DFT results

formula  case  theory  remark  result
I4/m Ti5Te4(100) on R-3m LaCuO2(11-20)  -  r²SCAN+rVV10  -  shortest distance across 1.88 Å; interface dipole 1.88 eV
Pb(110) contact to 1L-HfS₂  -  r²SCAN+rVV10  -  unrelaxed work of separation 0.479 J/m²; spacing 2.858 Å; work function of the contact 3.762 eV; change of vacuum level on adding the sheet 1.297 eV
Cmcm NiB(010) on Fm-3m MgO(100)  -  r²SCAN+rVV10 with HSE06 band edges  this method failed a lab check: a barrier's change between two metals on one substrate  electron barrier 3.19 eV; hole barrier 3.51 eV
I4/mcm Zr₂Si(001) grown on Fm3̄m HfN(100)  -  r²SCAN+rVV10  -  work of separation 3.39 J/m²; shortest distance across 2.33 Å; contact potential 2.04 eV
C2/m NbSb₂(201̄)/F4̄3m GaSb(110)  -  r²SCAN+rVV10 with HSE06 band edges  this method failed a lab check: a barrier's change between two metals on one substrate  electron barrier 0.52 eV; hole barrier 0.09 eV
I4₁/amd YSi₂(001) grown on Fdd2 Sr₃As₄(110)  -  r²SCAN+rVV10  -  shortest distance across 2.34 Å; interface dipole 1.15 eV
BaTi₀.₅Hf₀.₅O₃/SrZrO₃ interface on a (001) SrZrO₃ substrate  -  a dielectric-dependent hybrid+SOC  this method failed a lab check: barrier for electrons  electron barrier from the first layer into the second 1.253 eV
crystalline Ir3Al on amorphous HfSiO4 with 4.5 O/nm² between them  -  r2SCAN  a learned potential made the glass  work function of the parted electrode 5.214 eV; unrelaxed work of separation 1.656 J/m²
Fm3̄m ZrC(100) grown on P4/nmm LaOF(001)  -  r²SCAN+rVV10  this method failed a lab check: work of separation  work of separation 0.98 J/m²
Ag(001) deposited on Si-terminated FeSi-type CoSi(111)  -  r²SCAN+rVV10  -  work of separation 2.33 J/m²; work of adhesion (at most twice the metal's surface energy) 2.33 J/m²; contact angle 37 degrees; spacing 1.43 Å
In0.25Ga0.75N/In0.1875Al0.3125Ga0.5N on In0.25Ga0.75N(0001)  -  HSE06+SOC  -  electron barrier from the first layer into the second 0.467 eV; theoretical first layer's gap 2.259 eV; theoretical second layer's gap 2.954 eV
CdTe/Mg₀.₁₂₅Cd₀.₈₇₅Te interface on a (001) CdTe substrate  -  HSE06+SOC  -  electron barrier from the first layer into the second 0.107 eV; hole barrier from the first layer into the second 0.076 eV; theoretical first layer's gap 1.266 eV; theoretical second layer's gap 1.450 eV
Hf₅Ge₃ in contact with Si(111)  -  r2SCAN  -  interface energy 0.68 J/m²
Ir(001) deposited on ThH2-type Pt₂Si(100)  -  r²SCAN+rVV10  -  work of separation 4.11 J/m²; work of adhesion (at most twice the metal's surface energy) 4.11 J/m²; contact angle 81 degrees; spacing 2.10 Å
Cr₃Ga in contact with ZnO(101̄0)  -  r²SCAN with HSE06 band edges  this method failed its lab check  electron barrier 0.01 eV; hole barrier 2.49 eV
AgSbO₃/PbTiO₃ interface on a (001) AgSbO₃ substrate  -  a dielectric-dependent hybrid+SOC  this method failed a lab check: barrier for electrons  electron barrier from the first layer into the second 1.980 eV
P3̄m1 BaMg₂P₂(0001)/P4mm PbTiO₃(100) heterojunction  -  r²SCAN+rVV10 with HSE06 band edges  -  valence offset (film less substrate) 1.54 eV; conduction offset (film less substrate) 0.44 eV
I4̄2d ZnSnAs₂(110)/P4̄m2 AlInAs₂(112) [zincblende (110)] heterojunction, coincidence cell 2  -  r²SCAN+rVV10 with dielectric-dependent hybrid r²SCAN band edges  not checked against measurements  valence offset (film less substrate) 0.35 eV; conduction offset (film less substrate) -0.62 eV
O in place of As at the interface of Ag(110) on GaAs(110)  0.73×10¹⁴ per cm²  r2SCAN  an idealized interface; this method failed its lab check on Si and Ge  segregation energy (from the interior of GaAs) -1.36 eV; shift of the electron barrier (doped less clean) -0.06 eV
I4̄2d MgGeAs₂(101)/I4̄2d MgGeP₂(101) heterojunction, coincidence cell 2  -  r²SCAN+rVV10  this method missed its lab check  valence offset (film less substrate) 0.48 eV; conduction offset (film less substrate) 0.02 eV
P6₃/mmc V₂AlC(0001) grown on Pm3̄m Ti₃InN(111)  -  r²SCAN+rVV10  -  work of separation 5.06 J/m²; shortest distance across 2.79 Å; contact potential 0.22 eV
Ru(0001) deposited on fluorite-type CaF₂(110)  -  r²SCAN+rVV10 with HSE06 band edges  -  electron barrier 4.03 eV
P4/mcc NbTe₄(100) grown on P4̄m2 CdZnTe₂(100) [zincblende (110)]  -  r²SCAN+rVV10  -  shortest distance across 3.11 Å; interface dipole -0.36 eV
PtSn in contact with ZnO(0001)  -  r²SCAN with HSE06 band edges  this method failed its lab check  electron barrier -0.08 eV; hole barrier 2.58 eV
Pb₀.₅Ba₀.₅TiO₃/KTaO₃ interface on a (001) NdScO₃ substrate  -  a dielectric-dependent hybrid+SOC  -  hole barrier from the first layer into the second 0.847 eV; theoretical first layer's gap 2.615 eV; theoretical second layer's gap 3.717 eV
Si(001)/Ti₅Si₃(101̄1) heterointerface with Te atoms occupying Si sites  1.69 × 10¹⁴ atoms per square centimeter  r2SCAN  the contact is strongly strained; a lone dopant may differ; an idealized interface; this method failed its lab check  segregation energy (from the interior of Si) -1.25 eV; segregation energy (from the interior of Ti5Si3) -0.38 eV
Pm-3m ScAl3(110) on Pca21 ZrO2(110)  -  r²SCAN+rVV10 with HSE06 band edges  this method failed a lab check: a barrier's change between two metals on one substrate  electron barrier 1.25 eV; hole barrier 4.25 eV
F4̄3m InP(111)B/Fddd RuAl₂(001) heterojunction  -  r²SCAN+rVV10 with HSE06 band edges  -  valence offset (film less substrate) -0.74 eV; conduction offset (film less substrate) 0.05 eV
Ni₅Ga₃ in contact with c-BN(001)  -  r2SCAN  -  interface energy 4.63 J/m²
TiB2 on 3C-SiC(001)  -  r2SCAN  -  interface energy 2.21 J/m²
P6₃mc BeO(101̄0) grown on P4/mmm TiAl(001)  -  r²SCAN+rVV10  an idealized interface; this method failed its lab check  inverse interface capacitance with frozen ions -0.6 m²/F; added equivalent oxide thickness with frozen ions -0.2 Å
P-3m1 CaCd2Sb2(0001) on Fm-3m RaF2(111)  -  r²SCAN+rVV10 with HSE06 band edges  -  valence offset (film less substrate) 6.03 eV; conduction offset (film less substrate) -1.19 eV